First-principles data

At the rev-vdW-DF2 level, the reaction Ti(N(CH3)2)4* → Ti(N(CH3)2)3* + N(CH3)2* on Si-terminated C49-TiSi2(021) (axes a < c < b) (remark: this method missed its lab check) shows an activation energy (Ea) relative to the adsorbed reactant state of 0.37 eV and an energy of the activated complex relative to the reactant in the gas phase of -1.39 eV. At the r²SCAN ΔSCF on r²SCAN+rVV10 geometries level, an O atom (in CH3O3S; bonded to S, and to Hf of the surface; one of 2 alike) of the adsorbed product of the step OH* + MeSO3H → O3SMe* + H2O on hydroxylated monoclinic HfO2(-111), with 2.3 terminal OH and 2.3 bridging OH per nm² (coverage 0.76 per nm²) (remark: its lab check passed, but had no case like this; the product may have lower forms) shows an O 1s core-electron binding energy (CEBE) from the adsorbate-free substrate's vacuum level on a scale anchored to one measured line of 537.47 eV, a ΔBE(O 1s) vs. the substrate peak of 2.26 eV, an initial-state part of BE(O 1s) − BE(substrate O 1s) of 1.10 eV and a final-state (screening) contribution to the O 1s binding energy shift from the substrate line of 1.16 eV. According to scalar-relativistic r²SCAN, an isolated Y⁰–Hg⁰ atom pair (lowest state identified, spin-unrestricted SCF) (remark: spin-contaminated, so the true ground state's may differ) has a net number of unpaired electrons at 2.6 Å of 1, a net number of unpaired electrons at 2.8 Å of 1 and a net number of unpaired electrons at 3 Å of 1. At the r²SCAN-D4//PBE0-D3(BJ) level, the gas-phase reaction In(OAc)3 → In(OAc)2 + OAc (remark: not checked against measurements) shows a bond dissociation enthalpy at 298 K of 367.8 kJ/mol. According to rev-vdW-DF2, the reaction CoCp(CO)2* → CoCp(CO)* + CO* on Si-terminated CoSi2(111) (remark: this method missed its lab check) has an activation energy (Ea) relative to the adsorbed reactant state of 0.85 eV and an energy of the activated complex relative to the reactant in the gas phase of -0.48 eV. According to LAK ΔSCF on r²SCAN geometries, an O atom (neighbours Ga at 1.82 Å (which has 4 O), Zn at 1.98 Å (4 O), Zn at 1.99 Å (4 O); 2.93 Å from the defect) at an O vacancy holding one H (charge -1; as H on metal; the missing O was bonded to 1 In, 1 Ga and 2 Zn; nearest metals Zn at 1.6 Å, In at 1.6 Å, Zn at 2.1 Å, Zn at 2.4 Å and Ga at 2.9 Å) in amorphous In-Ga-Zn oxide (In:Ga:Zn = 1:1:4) (remark: not checked against measurements; a learned potential made the glass; it may ionize in a larger cell; metals trap two of the electrons, and in HSE06 such forms are almost never as stable as charge +1; without the cell's charged background, about 0.2 eV higher per unit of positive charge) has an O 1s core-level shift (CLS) from the mean O binding energy in the pristine film of 0.21 eV. According to ωB97X-D3(BJ), the transition state of the gas-phase ligand exchange Pt(acac)2 + AlH3 → PtH(acac) + AlH2(acac) (singlet path; acac: acetylacetonate) has a forming Al–O bond length of 1.89 Å and a Mayer bond order of the forming Al-O bond of 0.53. According to r²SCAN+rVV10, CH2 adsorbed on Ir(111)-(2×2)-O with 0.25 ML O in fcc hollows (molecular adsorption, coverage 0.98 nm⁻²) (remark: partly dissociated, with a bond stretched by over 18%; at best metastable, as a reacted form is lower in r2SCAN+rVV10) has a q_ads (Bader, net) of -0.22 e, an adsorption-induced work function change of -0.37 eV and an adsorbate spin magnetic moment from Hirshfeld partitioning (absolute value) of 0.00 μ_B. According to RPBE, TaN (space group P-6m2) (WC-type, [0001] tension under a constant hydrostatic pressure of 8 GPa, other stress components relaxed, stress and strain relative to the hydrostatic state) has a Cauchy stress at 1% tensile strain of 7.54 GPa, a Cauchy stress at 2.5% tensile strain of 18.2 GPa, a Cauchy stress at 5% tensile strain of 34.5 GPa, a Cauchy stress at 7.5% tensile strain of 49.0 GPa, a Cauchy stress at 10% tensile strain of 62.0 GPa and a Cauchy stress at 12.5% tensile strain of 73.4 GPa. At the DFT-r2SCAN level, an O atom (bonded to 4 In at 2.13 to 2.28 Å) in a-In2O3 (quenched structure 1, no defects) (remark: such values missed their lab check; a learned potential made the glass) shows a C_Q(¹⁷O) of -1.04 MHz and an EFG asymmetry parameter η of 0.32. According to HSE06 on r²SCAN geometries, an O atom (bonded to 1 In and 2 Ga; 2.57 Å from the defect) at interstitial H (charge -1; as H on metal; nearest metals Zn at 1.7 Å, Ga at 1.7 Å, Zn at 2.7 Å, Ga at 3.2 Å and Ga at 3.2 Å) in amorphous InGaZnO4 (remark: such values missed their lab check; a learned potential made the glass; usually not the lowest form at this charge) has a C_Q(¹⁷O) of 5.25 MHz. According to HSE06-D3(BJ)//r²SCAN+rVV10 with a CCSD(T) cluster correction, the etch step (*O)SiF3 + HBr(g) → *OH + SiBrF3(g) (HBr breaking the last Si-O back bond; once the site has reacted with 2 HF) on α-cristobalite SiO2(101) with 4.9 single silanols per nm² (1.63 nm² cell) (remark: not checked against measurements) has an energy of reaction for infinitely separated reactants and products of 0.58 eV, an adsorbed product complex energy with respect to the isolated reactants of 0.17 eV and a desorption energy E_des of the volatile product of 0.41 eV. At the HSE06-D3//r²SCAN+rVV10 level, SiH2Cl2 on clean Si0.5Ge0.5(100), p(2×2) reconstruction with asymmetric (buckled) dimers (coverage 0.82 per nm², reacted: split into SiH2Cl (on Ge) and Cl (on Si), 1 Si-Cl bond opened) (remark: the same calculation in r2SCAN+rVV10 missed its lab check; one random arrangement of the alloy; other products may be lower) shows an energy change on reactive adsorption of the gas-phase molecule (negative if exothermic) of -2.20 eV. According to PBEsol ΔSCF on r²SCAN geometries, a monovacancy in diamond-cubic Ge (at the measured lattice, charge -4, atom: Ge with 4 Ge at 2.50 to 3.09 Å, 2.0 Å from the defect) (remark: such values missed their lab check; one k-point can split like atoms by about 0.3 eV; less sure, as charge may have moved towards the hole) has an EB(Ge 2p) − EB(Ge 2p, perfect crystal) of -1.24 eV. According to ωB97M-V//ωB97X-D3(BJ), the gas-phase dissociative electron attachment e⁻ + B(O)Me → BO + CH3⁻ (remark: not checked against measurements) has a thermodynamic threshold (T = 0 K) of 4.97 eV. At the r²SCAN-D4/SMD//B3LYP-D4 with 12 explicit outer waters level, the aqueous equilibrium [Sr(H2O)9]²⁺ + C2H4O7P2⁴⁻ ⇌ [Sr(C2H4O7P2)(H2O)5]²⁻ + 4 H2O (ligand, in any protonation state: 1-hydroxyethane-1,1-diphosphonate) (remark: the same calculation in ωB97M-V/SMD missed its lab check; the method's mean absolute error on like measurements is 1.9 log units) shows a log K for binding at 25 °C of 10.2. At the DFT-HSE06 level, Sb on Ga's site in wurtzite GaN (space group P63mc) (charge +1, spin 1/2, about C3v symmetry, nucleus: Ga with 4 N at 1.95 Å, 3.05 Å from the atom with the most spin) (remark: the isotropic part lacks core polarization) shows a principal value of A(⁶⁹Ga) closest to zero of -6.30 MHz, an intermediate-magnitude principal value of the ⁶⁹Ga hyperfine tensor of -7.44 MHz and a largest-magnitude principal value of the ⁶⁹Ga hyperfine tensor of -7.44 MHz. At the B2GP-PLYP-D3(BJ)//ωB97X-D3(BJ) level, the gas-phase dissociative electron attachment e⁻ + RhCp(PMe3) → Rh(PMe3)⁻ + Cp (remark: not checked against measurements; a ground state's spin is unsure) shows a thermodynamic threshold (T = 0 K) of 2.33 eV. According to RPBE, AlRhLi2 (space group F-43m) (remark: not checked against measurements) has an electron-phonon coupling parameter of 0.274, a λtr of 0.284 and an ω_log of 19.1 meV. According to r²SCAN+rVV10, I on S's site in free-standing monolayer 1T-HfS2 (remark: depends on the cell's size; a lower bound, as the guest's own compounds aren't counted; not checked against measurements) has a neutral-state formation energy at Hf-rich chemical potentials, with solid iodine as the I source of -1.39 eV and a neutral-state formation energy at S-rich chemical potentials, with solid iodine as the I source of 1.21 eV. At the ωB97M-V/SMD//B3LYP-D4 with no outer waters level, the aqueous conversion of [Cu(OH)2(H2O)3] (square pyramidal, doublet) to [Cu(OH)2(H2O)2] (square planar, doublet) (mass-balanced with liquid-phase water) (remark: not checked against measurements) shows a Gibbs energy change under standard-state conditions at 25 °C of -0.5 kJ/mol. According to HSE06 ΔSCF on r²SCAN geometries, O substituting for Se in 2H-WSe2 (space group P63/mmc) (2H polytype, at the measured lattice, charge 0, atom: Se with 3 W at 2.52 to 2.53 Å, 4.2 Å from the defect) (remark: such values missed their lab check, which had only other elements) has an EB(Se 3d) − EB(Se 3d, perfect crystal) of 0.07 eV. According to RPBE//rev-vdW-DF2, the reaction Si(CH3)2* → SiCH3* + CH3* on Ru(0001) has an activation energy (Ea) relative to the adsorbed reactant state of 0.23 eV. At the LAK with a full core hole on r²SCAN geometries level, an O atom (neighbours Ga at 1.89 Å (which has 5 O), Zn at 1.97 Å (4 O), Zn at 2.08 Å (5 O), In at 2.18 Å (5 O)) in amorphous In-Ga-Zn oxide (In:Ga:Zn = 1:1:2) (defect-free, quenched sample 4, 1 eV broadening, energy scale calibrated to ZnO's measured peak) (remark: such values missed their lab check; a learned potential made the glass) shows an E_onset (O K-edge, σ = 0.25 Mb) of 531.96 eV, a center of mass of the O K-edge XAS spectrum between 528 and 548 eV of 538.80 eV, an E_peak (O K-edge XAS, peak 1 of 4) of 533.9 eV, an energy of the 2nd of 4 maxima in the oxygen K-edge X-ray absorption spectrum of 535.5 eV, an energy of the 3rd of 4 peaks in the O K-edge XAS spectrum of 539.2 eV and an energy of the 4th of 4 peaks in the oxygen K-edge X-ray absorption spectrum of 541.7 eV.